- In2Ga3AlAs5P [P1, #1]: DFT-PBE energy of mixing ΔE_mix (reference states: In2Ga3AlAs6 and In2Ga3AlP6, both in space group C2) 2.863 meV/atom